Simulation summary

Within PBEsol at r2SCAN's lattice, a vacancy of Te next to interstitial H in zinc-blende CdTe [F-43m] (charge -1, C2v symmetry) (remark: the cell may be too small) is found to have a mean H–Cd distance over 2 neighbors of the defect H atom in a 64-site cell with one k-point of 1.929 Å.